{"formula": "Al6P5Sb", "sg": "P3m1", "xc": "r2SCAN", "unit-cell edge length a [Å]": 3.946, "c [Å]": 19.41}
{"formula": "Zr3Te2", "sg": "I4/mmm, tetragonal", "case": "tellurium-site selenium (Se_{Te}), site fraction 1/10", "xc": "r²SCAN+D3(BJ)", "unit-cell edge length a [Å]": 3.734, "c [Å]": 18.00, "⟨d_NN⟩ (dopant site, 5-fold coordination) [Å]": 2.769, "ΔV/V (per-atom volumes) [%]": -1.174}